DFT results

Formula  Symmetry  Functional  Volume [Å³/atom]
monoclinic mercury(I) molybdate  C2/c  DFT-r2SCAN  20